Computed values

compound	space group	case	theory	result
monoclinic Ti2N2Se	C2/m	-	DFT-PBEsol	mean density of states in a window of roughly ±0.4 eV centred on EF 0.173 states/eV per atom
(11-20)-oriented rhombohedral Hf2ZrVN4 surface	R3m	7.9 Å thick layer	DFT-PBEsol	WF 3.47 eV
monoclinic Ca7CuPt2O12	C2	-	AK13	max. atomic spin moment ms 0.577 μB
(101)-oriented tetragonal CaY4Rh5 surface	P4/mmm	10.0 Å thick layer	MS-B86bl	calculated band-gap energy 0.00 eV
monoclinic Li6S2Se	C2/m	point defect As_{S}, substitution level 1/8	DFT (LDA)	total spin magnetic moment of the cell 1 μB; max. atomic spin moment ms 0.494 μB
SrY3In4	P4/mmm	neutral In vacancy, 32-atom cell	DFT-r2SCAN	mean outward displacement of first-shell atoms from the defect site -0.059 Å; maximum atomic displacement in the host lattice 0.113 Å
Cr2MoVN4	P-6m2	Al substituting for Cr, 25% Al	OFR2	mean density of states in a window of roughly ±0.4 eV centred on EF 0.430 states/eV per atom
(11-20)-oriented rhombohedral CdGaSbSe surface	R3m	10.8 Å thick layer	DFT-HSE06	valence band maximum below the vacuum level 5.42 eV